Formula; Space group; System; Theory; DOS near EF (about ±0.2 eV) [states/eV per atom]; Strain energy [meV per atom]; avg. in-plane stress (+ = tension) [GPa]
Ga5Cu2Ti; I4/mmm, tetragonal; +1% biaxial (001) strain at constant perpendicular cell length; DFT-PBEsol; 0.314; 1.922; 2.302